Computed values

MgAgZn₂Se₄ (No. 121) was studied in r2SCAN meta-GGA, where its lowest q = 0 optical phonon frequency ν_opt (minus sign if imaginary) equals 52.53 1/cm.